GGA-PBEsol predicts that Sc at the Σ11 (113)[11̄0] STGB in fcc Rh (1.19 at/nm² of solute) (remark: the same calculation in r2SCAN missed its lab check) has a segregation energy from its most stable site in bulk Rh (negative if bound) (most stable site) of -0.27 eV.